Computed values

Formula; Symmetry; System; Functional; Remark; Result
cubic SnCu2Ca; Fm-3m, No. 225; (110) facet; r²SCAN; -; electron work function 2.79 eV
rhombohedral HfCaO3; R-3, No. 148; (0001) facet; r²SCAN; -; surface energy per unit area 0.98 J/m2
InAs3O9; Pna21; -; r²SCAN; -; compression modulus 33 GPa
Li2Mo3Te4; P-1; -; r2SCAN+rVV10; -; "rigidity modulus 28 GPa; Young modulus 71 GPa"
triclinic Ca2Se3O8; P-1, No. 2; -; r²SCAN; -; atomic volume 15.1 Å^3/atom
trigonal Rb3P7; P-3, No. 147; -; HSE; -; calculated VBM–CBM gap 2.94 eV
Fe9Ni8Te4; P4/m; -; r²SCAN; -; "rigidity modulus 37 GPa; Young modulus 97 GPa"
tetragonal GaPtNi2; P4/mmm, No. 123; -; r²SCAN; -; magnetization M 0.24 μB/atom
rhombohedral Sn3Pb7Au3Pt7Zr7Y3; R3m, No. 160; -; r2SCAN+rVV10; -; magnetization M 0.00 μB/atom
Ti3P-type Ta3Ge; -; -; r²SCAN; -; magnetization M 0.00 μB/atom
delafossite ScAgO2; R-3m, No. 166; -; r²SCAN; no self-trapped carrier was found; self-trapping energy E_ST of a hole 0.00 eV
cubic AlPdLi2; F-43m, No. 216; -; r²SCAN; -; E_f -0.51 eV/atom
cubic Ca3LiSiS3; I-43m, No. 217; -; r²SCAN; -; atomic volume 22.1 Å^3/atom
monoclinic Mo3V2O12; P2_1/c, No. 14; (001) facet; r2SCAN+rVV10; -; surface energy per unit area 0.50 J/m2
cubic InRhCoSc; F-43m, No. 216; -; r²SCAN; -; magnetization M 0.00 μB/atom
orthorhombic TlTi6B11; Pmmn, No. 59; -; r²SCAN; -; "crystal density 5.71 g/cm3; ΔE vs. competing phases 31 meV/atom; cohesive energy E_c 6.46 eV/atom; DOS(E_F) 0.16 per eV per atom"
MnCo2; P-3m1; -; r²SCAN; -; "maximum local magnetic moment 3.40 μ_B; spontaneous magnetization 2.37 T; abs((N_↑ − N_↓)/(N_↑ + N_↓)) at E_F 50 %; energy by which FM order is favored over the best competing order 190 meV per magnetic atom"
cubic BeNi6Ta; Fm-3m, No. 225; -; r²SCAN; -; "rigidity modulus 103 GPa; Young modulus 267 GPa"
trigonal Pt8Na; P3m1, No. 156; -; r²SCAN; -; magnetization M 0.00 μB/atom
tetragonal Ta4MgC5; I4/m, No. 87; -; r²SCAN; -; magnetization M 0.00 μB/atom
rhombohedral Na3C2As; R-3m, No. 166; -; GGA-PBEsol; -; "rigidity modulus 22 GPa; Young modulus 56 GPa"
trigonal Ti3AgSe6; P-31m, No. 162; -; HSEsol; -; atomic volume 21.5 Å^3/atom
hexagonal CuRbTe; P6_3/mmc, No. 194; -; the study of doping limits (r2SCAN+rVV10, against HSE06's band edges); -; "p-type dopability limit above the valence band edge -1.06 eV; upper limit of the Fermi level under n-type doping, measured down from the CBM 1.11 eV"
tetragonal Mg2RbAsI2; P-4m2, No. 115; Te substituting for I (TeI); r2SCAN+rVV10, against HSE06's band edges; -; "acceptor transition level relative to the valence band maximum 0.68 eV; energy separation between the deepest defect level and the nearest band edge 0.68 eV"
hexagonal Ta4Au2N3; P6_3/mmc, No. 194; -; GGA-PBEsol; -; magnetization M 0.00 μB/atom
TaMoTe4; Pmn21; -; r2SCAN+D4; -; atomic volume 26.2 Å^3/atom
tetragonal AlAg2BO4; I-4, No. 82; -; HSE; -; "calculated minimum vertical gap between the valence and conduction bands 2.87 eV; calculated electronic band gap E_g with SOC included 2.44 eV"
monoclinic VO2F; P2_1/c, No. 14; (10-2) facet; r2SCAN+U+rVV10; -; ionization energy 8.97 eV
Ba2ScZr2N3; P4/nmm; -; r²SCAN; -; "crystal density 4.18 g/cm3; ΔE vs. competing phases 209 meV/atom; cohesive energy E_c 5.56 eV/atom; DOS(E_F) 0.49 per eV per atom"
orthorhombic MoTa5Te4; Cmmm, No. 65; -; LDA; -; calculated VBM–CBM gap 0.00 eV
monoclinic Ga6La; C2/m, No. 12; (010) facet; r²SCAN; -; electron work function 3.91 eV
triclinic VTa3Sb12O32; P1, No. 1; -; HSEsol; -; atomic volume 12.8 Å^3/atom